Chromium substituting for indium in indium arsenide (InAs) was studied in DFT-HSE06 (remark: a charge may not be stable; this method missed its lab check), where its highest stable charge equals 1 e and its lowest stable charge equals 0.00 e.

An O atom (of a hydroxyl; neighbours In at 2.17 Å (which has 6 O), In at 2.17 Å (6 O); H at 0.973 Å; 0.97 Å from the defect) at interstitial H (charge +1; as a hydroxyl; nearest metals In at 2.4 Å, In at 2.6 Å, Ga at 2.9 Å, Ga at 3.0 Å and Zn at 3.2 Å) in amorphous InGaZnO4 of low density (5.24 g/cm³) was studied in DFT-r2SCAN (remark: such values missed their lab check; a learned potential made the glass), where its quadrupole coupling C_Q of ¹⁷O equals -5.73 MHz and its field-gradient asymmetry η equals 0.68.

orthorhombic Pca2_1 ZrO2:Al (6.25% of cation sites) with compensating vacancies on 1.56% and additional uncompensated vacancies on 1.56% of the O sites (0 GPa, one Zr30Al2O62 quasirandom supercell, spatially uniform +P to −P switching, cross-plane oxygen motion through Pbcm) was studied in DFT (LDA) (remark: the same calculation in r2SCAN+rVV10 missed its lab check; real films switch at far lower fields), where its intrinsic coercive field from the path's steepest slope (forward) equals 15.9 MV/cm and its intrinsic coercive field from the path's steepest slope (backward) equals 13.3 MV/cm.

Within RPA@PBEsol//r²SCAN+rVV10, RuO4 adsorbed on Si(100)-(2×1), with one Cl on each dimer atom (coverage 0.85 per nm², intact) (remark: not checked against measurements; at best metastable, as a reacted form is lower in r2SCAN+rVV10; a bond of the surface opens) is found to have an adsorption energy (negative if bound) of -1.95 eV.

Within optB88-vdW//r²SCAN+rVV10, the reaction O-H* + SiMe2(NMe2)2 → O-SiMe2(NMe2)* + HNMe2 (SiMe2(NMe2)2 = bis(dimethylamino)dimethylsilane) on hydroxylated monoclinic ZrO2(-111), with 4.5 bridging OH per nm² (1.33 nm² cell) (remark: r2SCAN+rVV10 missed its lab check on barriers; includes a rearrangement of the surface) is found to have an activation barrier (from the adsorbed state) of 0.87 eV.

SiBr3CH3(ads) on TiSi(210) (Si-term., b < c < a) was studied in rev-vdW-DF2 (remark: this method missed its lab check on binding energies), where its harmonic free energy of adsorption at 10 Pa (200 °C) equals 0.51 eV, its harmonic free energy of adsorption at 10 Pa (300 °C) equals 0.76 eV and its harmonic free energy of adsorption at 10 Pa (400 °C) equals 1.01 eV.

Arsenic substituting for oxygen in alpha-quartz silica [P3_221] was studied in DD-RSH-CAM (remark: the carriers may be the host's own; a charge may not be stable; this method missed its lab check), where its highest stable charge equals 5 e.

Within DFT-r2SCAN, nickel monoaluminide (NiAl) [Pm-3m] ([100] tensile test at a constant confining pressure of 4 GPa, other stresses relaxed, stress and strain measured from the hydrostatically compressed state) is found to have a lowest phonon frequency (over a small supercell's wavevectors without the translations, negative if imaginary, at 35% tensile strain) of 2.55 THz and a lowest phonon frequency (over a small supercell's wavevectors without the translations, negative if imaginary, at 37.5% tensile strain) of 1.90 THz.

Within PBEsol on r²SCAN geometries, zinc substituting for copper in copper dialuminide (CuAl2) [I4/mcm] (remark: not checked against measurements) is found to have a solution energy (against bulk Zn and bulk Cu) of 0.57 eV.

surface decomposition of Ta(CH3)3Cl* to Ta(CH3)3* + Cl* on the Si termination of TaSi2(10-12) was studied in rev-vdW-DF2, where its Ta-Cl distance in the transition state (breaking bond) equals 3.11 Å, its magnitude of the transition state's imaginary frequency (rigid slab) equals 124 cm-1, its net Bader charge on the adsorbate in the transition state equals -0.50 e and its zero-point correction to the forward barrier equals -0.02 eV.

one strontium atom on an unsupported 1H-phase MoS2 monolayer with one sulfur vacancy on the upper side (adatom site after deposition from below) was studied in r²SCAN+rVV10 (remark: this method missed its lab check), where its height above the sheet's mid-plane equals -3.48 Å.

L12 zirconium trialuminide was studied in RPBE (remark: not checked against measurements), where its electron-phonon coupling constant λ equals 0.396, its transport electron-phonon coupling constant λ_tr equals 0.426 and its logarithmic average phonon energy ω_log equals 22.8 meV.

Within CCSD(T)//PBE0-D3(BJ), the gas-phase reaction Mo(NtBu)2H(NMe2) → Mo(NtBu)2 + HNMe2 (remark: not checked against measurements; a ground state's spin is unsure) is found to have a reaction enthalpy at 298 K of 282.2 kJ/mol.

Within DFT-r2SCAN, F on O's site in amorphous In-Ga-Zn oxide (In:Ga:Zn = 1:3:6) (at an O site originally bonded to Ga at 1.82 Å, Ga at 1.83 Å, Zn at 1.98 Å) (remark: a learned potential made the glass; not checked against measurements; one site in one model; the ion has left its site, so it's more like an interstitial near a neutral vacancy) is found to have a transition level below conduction band (+1/-1) of -0.38 eV.

A surface Si atom (bonded to 4 Ni and Si, and to Cl of the adsorbate; 0.1 Å above the adsorbate-free surface's top heavy atom) beside reacted SiH3Cl (split into SiH3 (on Ni and Si) and Cl (on Si)) on clean NiSi(010) slab (Miller indices referred to the Pnma cell with b shortest) (adsorbed at an areal density of 0.89/nm²) was studied in r²SCAN ΔSCF on r²SCAN+rVV10 geometries (remark: its lab check passed, but had no case like this; the thin slab distorts; the surface is metastable, as it has a lower form; other products may be lower), where its core-level Si 2p3/2 binding energy (from the Fermi level, calibrated to one measured line) equals 99.87 eV, its core-level Si 2p3/2 binding-energy shift (relative to the substrate's own line) equals 0.30 eV, its initial-state part of the Si 2p3/2 shift (relative to the substrate's own line) equals 0.22 eV and its final-state (screening) part of the Si 2p3/2 shift (relative to the substrate's own line) equals 0.08 eV.

Within HSE06 on r²SCAN geometries, an In atom (bonded to 6 O at 2.17 to 2.28 Å) in non-crystalline In-Zn oxide of metal composition In:Zn = 1:1 (defect-free, melt-quenched sample 2) (remark: such values missed their lab check, which had only other elements; a learned potential made the glass) is found to have a quadrupole coupling C_Q of ¹¹⁵In of -149 MHz.

A C atom (in C2H5Zn; bonded to 2 H, C and Zn) of reacted ZnEt2 (split into C2H5Zn (on Al) and C2H5 (on Al)) on clean Al(111) surface (adsorbed at an areal density of 0.91/nm²) was studied in PBEsol ΔSCF on r²SCAN+rVV10 geometries (remark: its lab check passed, but had no case like this; other products may be lower), where its core-level C 1s binding energy (from the Fermi level, calibrated to one measured line) equals 283.52 eV.

a 5-layer stack of BN in Ab Ca Bc Ca Ac stacking (stacking listed bottom to top, anions in uppercase) was studied in rev-vdW-DF2 with spin-orbit coupling (remark: not checked against measurements), where its conduction band minimum relative to the vacuum above (at M) equals -1.764 eV, its share of the conduction band minimum on layer 1 from the bottom equals 16 %, its share of the conduction band minimum on layer 2 from the bottom equals 20 %, its share of the conduction band minimum on layer 3 from the bottom equals 22 %, its share of the conduction band minimum on layer 4 from the bottom equals 26 % and its share of the conduction band minimum on layer 5 from the bottom equals 15 %.

Within PBEsol ΔSCF on r²SCAN+rVV10 geometries, a Cl atom (bonded to Mo, and to Ti of the surface; Cl-Mo 2.37 Å, Cl-surface Ti 2.55 Å) of intact adsorbed MoOCl4 on TiN(111), with a full layer of O in the places of the next N, and H on one O in three (coverage 1.08 per nm²) (remark: its lab check passed, but had no case like this; an idealized termination; a bond of the surface opens) is found to have a core-level Cl 2p3/2 binding energy (from the Fermi level, calibrated to one measured line) of 199.00 eV.

C2H5* → CH3* + CH2* on the Sc/Si-terminated ScSi(010) surface (lattice parameters c < a < b) was studied in harmonic transition-state theory on rev-vdW-DF2 (remark: this method missed its lab check on barriers), where its log10 of the forward rate constant in s⁻¹ (200 °C) equals -6.9, its log10 of the forward rate constant in s⁻¹ (300 °C) equals -3.2 and its log10 of the forward rate constant in s⁻¹ (400 °C) equals -0.6.

Within r²SCAN-D4/SMD//B3LYP-D4, the aqueous SiF3-F + NH3 reaction (Si-F cleavage) (microsolvated by 3 extra waters, 1 mol/L etchant, associative route) (remark: this method missed its lab check) is found to have a Gibbs energy of the fourth transition state relative to the separated reactants (Si-F breaks and 3 H transfers, 25 °C) of 6.1 kJ/mol and a Gibbs energy of the product complex relative to the separated reactants (25 °C) of -14.0 kJ/mol.

the gas-phase reaction ZrEt(NMe2)3 → Zr(NMe2)3 + Et was studied in PBE0-D3(BJ), where its Zr-C distance to the leaving ligand in the reactant equals 2.265 Å, its total Wiberg-Mayer bond order to the leaving ligand equals 0.78, its relaxed force constant of the bond that breaks equals 161 N/m, its Bader charge on the leaving ligand in the reactant equals -0.58 e and its electronic dissociation energy to unrelaxed fragments equals 329 kJ/mol.

Within DFT-r2SCAN, hafnium substituting for yttrium in bixbyite yttrium oxide (Wyckoff 24d, CN = 6 (O), d_avg = 2.28 Å) (remark: this charge state isn't settled) is found to have a Bader charge of the Hf atom (defect charge +1) of 2.68 e and a Bader charge of the Hf atom (defect charge -1) of 1.80 e.

A surface Mo atom (bonded to H and 10 Mo; level with the adsorbate-free surface's top heavy atom; one of 6 alike) beside reacted AsH3 (split into As (on Mo) and 3 × H (on Mo)) on clean Mo(110) surface (adsorbed at an areal density of 0.89/nm²) was studied in RPBE ΔSCF on r²SCAN+rVV10 geometries (remark: its lab check passed, but had no case like this; other products may be lower), where its core-level Mo 3d5/2 binding energy (from the Fermi level, calibrated to one measured line) equals 227.71 eV and its core-level Mo 3d5/2 binding-energy shift (relative to the substrate's own line) equals -0.18 eV.